r2SCAN meta-GGA predicts that the (001) surface of FeCo3Ge (Cmcm) has a work function of 4.7 eV. r2SCAN meta-GGA predicts that rhombohedral OsTa₂V₃(202̄5) (R3̄m) has a work function of 4.0 eV. r2SCAN meta-GGA gives orthorhombic AlPd₄Si(210) (Pnma) a work function of 4.8 eV. r2SCAN+rVV10 gives orthorhombic PaZr₂(100) (Cmcm) a work function of 3.4 eV. r2SCAN meta-GGA predicts that the (10-10) surface of Ti3Cu4Al2 (P-3m1) has a work function of 4.0 eV. r2SCAN meta-GGA predicts that the (170) surface of TaMoB3 (Cmcm) has a work function of 4.5 eV. r2SCAN meta-GGA predicts that orthorhombic Al₂PdZr(132) (Cmcm) has a work function of 4.3 eV. r2SCAN meta-GGA predicts that the (20-21) surface of Ca2PdGe3 (P6/mmm) has a work function of 3.8 eV. DFT (PBEsol) gives orthorhombic MoPt₃Si₄(013) (Pnma) a work function of 4.8 eV. r2SCAN+rVV10 gives monoclinic MnPdTe₄(100) (C2/m) a work function of 4.9 eV. r2SCAN meta-GGA predicts that the (101) surface of Sr2As (I4/mmm) has a work function of 2.6 eV. r2SCAN meta-GGA predicts that tetragonal LaMn₂P₂(103) (I4/mmm) has a work function of 3.0 eV. r2SCAN+U+rVV10 predicts that tetragonal Ba₃O₅V(100) (I4/mcm) has a work function of 2.1 eV. r2SCAN meta-GGA predicts that rhombohedral Mg₂Ni₃P(022̄1) (R3̄m) (without spin polarization) has a work function of 4.3 eV. r2SCAN meta-GGA predicts that the (01-12) surface of Na6PdPb2 (R-3m) has a work function of 2.6 eV. r2SCAN meta-GGA predicts that monoclinic Fe₃Ir₂(112̄) (C2/m) has a work function of 5.1 eV. r2SCAN meta-GGA gives B19 PdTi(111) (Pmma) a work function of 4.0 eV. r2SCAN meta-GGA predicts that monoclinic TeTi₅(001) (C2/m) has a work function of 3.7 eV. r2SCAN meta-GGA predicts that the (101) surface of Mn2Pd3Sn (C2/m) has a work function of 4.2 eV. r2SCAN meta-GGA predicts that orthorhombic GeY₂(201) (Pnma) has a work function of 3.3 eV. r2SCAN meta-GGA predicts that the (100) surface of Zr2Ta3Ge4 (P21/c) has a work function of 4.6 eV. optB86b-vdW gives trigonal Au₂PdTe₆(101̄1) (P3̄1m) a work function of 5.0 eV. r2SCAN+rVV10 gives the (113) surface of LaPdBi2 (P4/nmm) a work function of 3.9 eV. r2SCAN meta-GGA predicts that orthorhombic BCoMo(001) (Pnma) (without spin polarization) has a work function of 4.6 eV. r2SCAN meta-GGA gives orthorhombic CFe₂SiTh(131) (Cmcm) a work function of 3.5 eV. r2SCAN meta-GGA gives the (110) surface of ThMg16Al12 (I-43m) a work function of 3.8 eV. r2SCAN+rVV10 gives tetragonal Cu₂RhZr(110) (I4/mmm) a work function of 4.6 eV. r2SCAN+rVV10 gives orthorhombic CuIrY(001) (Imma) a work function of 3.5 eV. r2SCAN+rVV10 predicts that Cr3Si-type Mo₃Os(321) has a work function of 4.4 eV. r2SCAN meta-GGA gives orthorhombic HfVW(110) (Imma) a work function of 3.7 eV. r2SCAN meta-GGA gives orthorhombic CCo₂GeLa(110) (Cmcm) a work function of 2.6 eV. r2SCAN meta-GGA gives orthorhombic GaRhY(101) (Pnma) a work function of 3.1 eV.